(01-12) CdI2-type cobalt bromide surface by r²SCAN+rVV10 => surface energy σ 0.44 J/m^2
(210) PbGa6ZnAs8 surface in No. 216 by r²SCAN => surface energy σ 0.85 J/m^2
(112) Cu4RbCsF12 surface in No. 31 by r²SCAN+rVV10 (remark: may be polar) => surface energy σ 0.66 J/m^2
Ge3N4 (germanium(IV) nitride) in No. 74, (130) facet by r²SCAN => surface energy σ 1.79 J/m^2
(110) Fe5B3 surface in No. 140 by r²SCAN => surface energy σ 2.83 J/m^2
(114) Co2MgGe2 surface in No. 139, no spin by r²SCAN => surface energy σ 1.23 J/m^2
(221) SnNbTi2 surface in No. 131 by r²SCAN => surface energy σ 1.85 J/m^2
(11-1) PdGeO4 surface in No. 14 by r²SCAN => surface energy σ 1.20 J/m^2
(101) Mo2TiSi surface in No. 131 by r²SCAN => surface energy σ 2.57 J/m^2
(11-2) AsSeS surface in No. 12 by r²SCAN+rVV10 => surface energy σ 0.13 J/m^2
Ni2InRuO6 in R3, (10-14) surface by r²SCAN+U (remark: may be polar) => surface energy σ 1.39 J/m^2
(210) cesium silver indium chloride double perovskite surface in No. 225 by r²SCAN (remark: perhaps lowered by a distortion) => surface energy σ 0.27 J/m^2
(10-10) hcp iron surface by r²SCAN => surface energy σ 1.52 J/m^2 [experimental value: Fe (Im-3m): mean surface energy = 2 J/m²]
Cr3Mn2 in I4/mmm, (001) surface by r²SCAN+rVV10 => surface energy σ 2.45 J/m^2
Cs4(CN)Br3 in Aem2, (131) surface by r²SCAN => surface energy σ 0.16 J/m^2
Nb13B2N5 in P3, (0001) surface by r²SCAN => surface energy σ 2.63 J/m^2
(01-12) InAuZn2O4 surface in No. 160 by r²SCAN => surface energy σ 0.95 J/m^2
(110) W2Mo2CH2 surface in No. 55 by r²SCAN => surface energy σ 2.84 J/m^2
(103) Al2RhFe surface in No. 123 by r²SCAN => surface energy σ 2.19 J/m^2
(21-30) Mn3Mo2Si surface in No. 194 by r²SCAN+rVV10 => surface energy σ 2.61 J/m^2
Mn2Co3Si in Cmmm, (132) surface by r²SCAN => surface energy σ 2.34 J/m^2
V3Mn20C6 in I4/mmm, (101) surface by r²SCAN => surface energy σ 1.73 J/m^2
(310) AlNi2O4 surface in No. 227 by r²SCAN => surface energy σ 1.54 J/m^2
Al2O3 (aluminum oxide) in No. 10, (100) facet by r²SCAN => surface energy σ 0.84 J/m^2 [experimental value: Al2O3 (phase not stated): mean surface energy = 0.905 J/m² (face)]